Computed values

## NbNi<sub>2</sub> (Fd-3m, cubic)
LDA (VWN)+SOC results
density of states within about 0.2 eV of the Fermi level: 1.711 states/eV per atom